Calculated properties

## reduced-density amorphous InGaZnO4 (ρ = 4.75 g cm⁻³), O atom (bonded to 2 Ga and 1 Zn at 1.83 to 2.07 Å), pristine structure from quench run 6
LAK on r2SCAN geometries results
remark: such values missed their lab check; a learned potential made the glass
oxygen-17 quadrupolar coupling C_Q: -4.59 MHz